Q: What does optB88-vdW give for ordered ZnS0.5Se0.5 (space group R3m, #160) (+1% biaxial strain in the (0001) plane)?
A: The elastic strain energy is 1.512 meV per atom and the mean in-plane stress (negative in compression) is 1.236 GPa.

Q: What does r2SCAN meta-GGA give for Br2 K1 (space group C2/m, #12) (+1.5% biaxial strain in the (100) plane)?
A: The elastic strain energy is 0.647 meV per atom and the mean in-plane stress (negative in compression) is 0.176 GPa.

Task: estimate the r2SCAN meta-GGA result for Ca1 Mg5 Se6 (space group C2/m, #12) (+1% biaxial strain in the (100) plane).
Answer: elastic strain energy 1.772 meV per atom and mean in-plane stress (negative in compression) 1.303 GPa

Q: What does r2SCAN+D4 give for B4 Ga3 P7 (space group I-4m2, #119) (-3% biaxial strain in the (100) plane)?
A: The elastic strain energy is 27.36 meV per atom and the mean in-plane stress (negative in compression) is -10.04 GPa.

Q: What does rigid-ion Morse (force field) give for Mg5 O6 Zn1 (space group P4/mmm, #123) (+3% biaxial strain in the (001) plane)?
A: The elastic strain energy is 15.15 meV per atom and the mean in-plane stress (negative in compression) is 7.906 GPa.

Task: estimate the HSE06 hybrid DFT result for Ba2 O5 Tl2 (space group Ima2, #46) (-1.2% biaxial strain in the (001) plane).
Answer: elastic strain energy 2.215 meV per atom and mean in-plane stress (negative in compression) -1.694 GPa

Q: What does r2SCAN meta-GGA give for Al1 Ga1 In2 P4 (space group Cm, #8) (-3.6% biaxial strain in the (100) plane, other dimensions held)?
A: The elastic strain energy is 37.64 meV per atom and the mean in-plane stress (negative in compression) is -7.851 GPa.

Task: estimate the PET-OMat-S (machine-learned potential) result for Ca2 S3 Y1 (space group P-3m1, #164) (+1.5% uniaxial strain along [0001]).
Answer: elastic strain energy 1.430 meV per atom and uniaxial stress σ (positive in tension) 1.354 GPa

Task: estimate the r2SCAN meta-GGA result for ordered Mg0.5Hg0.5S (space group R-3m, #166) (-0.5% biaxial strain in the (0001) plane).
Answer: elastic strain energy 0.289 meV per atom and mean in-plane stress (negative in compression) -0.390 GPa

Q: What does DFT (PBEsol) give for B1 C4 Cu1 N4 (space group P-43m, #215) (-1.2% biaxial strain in the (111) plane)?
A: The elastic strain energy is 0.737 meV per atom and the mean in-plane stress (negative in compression) is -0.613 GPa.

Q: What does MACE-MPA-0 (machine-learned potential) give for In4AlAs3Sb2 (space group R3m) (-0.75% biaxial strain in the (0001) plane)?
A: The elastic strain energy is 1.009 meV per atom and the mean in-plane stress (negative in compression) is -0.701 GPa.

Task: estimate the LDA+SOC result for Ge1 Mg1 O6 Sc2 (space group P-3m1, #164) (+1.6% biaxial strain in the (0001) plane, other dimensions held).
Answer: elastic strain energy 5.932 meV per atom and mean in-plane stress (negative in compression) 5.057 GPa

Q: What does BEEF-vdW give for Br1 Cl1 O4 Pb2 Sb2 (space group Amm2, #38) (+1.6% uniaxial strain along [001])?
A: The elastic strain energy is 0.446 meV per atom and the uniaxial stress σ (positive in tension) is 0.567 GPa.

Q: What does GFN1-xTB (tight binding) give for ordered Sn0.5Ge0.25Si0.25 (space group Fmm2, #42) (-1.5% biaxial strain in the (100) plane, other dimensions held) (remark: doubtful: it relaxed to a cell whose proportions differ from the given one's by over 8%)?
A: The elastic strain energy is 4.254 meV per atom and the mean in-plane stress (negative in compression) is -1.696 GPa.

Task: estimate the PET-MAD-S 1.6+D3(BJ) (machine-learned potential) result for half-Heusler TiPtGe (-1% uniaxial strain along [111]).
Answer: elastic strain energy 1.096 meV per atom and uniaxial stress σ (positive in tension) -2.041 GPa

Task: estimate the r2SCAN+D3(BJ) result for Al1 As1 Ga2 P2 (space group P3m1, #156) (+3.6% biaxial strain in the (0001) plane).
Answer: elastic strain energy 31.01 meV per atom and mean in-plane stress (negative in compression) 6.199 GPa

Task: estimate the DFT-LDA result for hexagonal GeSb4Te7 (+0.8% uniaxial strain along [1-100]).
Answer: elastic strain energy 0.357 meV per atom and uniaxial stress σ (positive in tension) 0.492 GPa

Task: estimate the MACE-MPA-0+D3(BJ) (machine-learned potential) result for H6 Os1 Th1 (space group R-3m, #166) (+3% biaxial strain in the (10-10) plane).
Answer: elastic strain energy 10.51 meV per atom and mean in-plane stress (negative in compression) 6.193 GPa

Q: What does DFT (PBEsol) give for BaLuO6I (space group P312) (+1% biaxial strain in the (0001) plane)?
A: The elastic strain energy is 2.132 meV per atom and the mean in-plane stress (negative in compression) is 2.085 GPa.

Task: estimate the PET-OMat-S (machine-learned potential) result for SiC (space group Imm2) (-1.6% biaxial strain in the (100) plane).
Answer: elastic strain energy 9.258 meV per atom and mean in-plane stress (negative in compression) -8.528 GPa

Q: What does r2SCAN meta-GGA give for Ag2CdZrS4 (space group I-42m) (-1.5% biaxial strain in the (100) plane)?
A: The elastic strain energy is 1.234 meV per atom and the mean in-plane stress (negative in compression) is -0.535 GPa.

Task: estimate the vdW-DF3-opt1 result for Br5 Hf1 I1 Rb2 (space group I4mm, #107) (+0.75% shear strain between [110] and [001]).
Answer: elastic strain energy 0.061 meV per atom and shearing stress (τ) 0.084 GPa

Task: estimate the PET-OMat-S+D3(BJ) (machine-learned potential) result for zinc-blende GaAs (+3.6% uniaxial strain along [111], other dimensions held).
Answer: elastic strain energy 12.02 meV per atom and uniaxial stress σ (positive in tension) 4.524 GPa

Task: estimate the BLYP+D3 result for Ga1 In4 P3 Sb2 (space group R3m, #160) (+0.8% biaxial strain in the (11-20) plane).
Answer: elastic strain energy 1.098 meV per atom and mean in-plane stress (negative in compression) 0.719 GPa